* monoclinic Ni₂Fe₂Co₂Pd (Pm, No. 6): EAM (force field) shear modulus (Hill average) 50.50 GPa, Young's modulus (Hill average) 136.7 GPa, highest zone-centre vibration of the computed cell 297.9 cm⁻¹, energy of mixing from Ni2Fe2Co3 and Ni2Fe2Pd3 in the R3m structure 11.86 meV/atom, Poisson's ratio (Hill average) 0.353, longitudinal speed of sound in a polycrystal 4.939 km/s
* trigonal Y₃IrPdAgIn₃ (P3, No. 143), point defect Sn_In, 1 out of 9: r2SCAN+SOC (remark: doubtful: it includes the strain energy of another functional's geometry) substitution energy -0.17 eV
* monoclinic PbCdSe₂ (C2/m, No. 12), point defect Al_Pb (site 1 of 2), 1 out of 12: HSE (remark: doubtful: it includes the strain energy of another functional's geometry) substitution energy 0.35 eV
* monoclinic ordered Mg₀.₆₂₅Cd₀.₁₂₅Hg₀.₂₅Se (Cm, No. 8): HSE calculated band gap 1.52 eV
* rhombohedral NaAlPb₂O₆ (R3, No. 146), point defect Pd_Na, 1 out of 4: r²SCAN lattice constant a 5.423 Å, lattice constant c 14.48 Å, mean distance from the doped site to its 6 nearest neighbours 2.262 Å, change in volume per atom 0.742 %
* tetragonal Zr₃RuLi₂ (P4/mmm, No. 123): GGA-PBEsol bulk modulus 83 GPa
* tetragonal Ca₂IrCuN (P4/mmm, No. 123), point defect Vac_N (q = 0), calculated in a cell of 30 atoms: r²SCAN density of states within about 0.4 eV of the Fermi level 0.357 states/eV per atom
* orthorhombic CoNiB₂ (Pmc2₁, No. 26): HSE volume 7.6 Å³/atom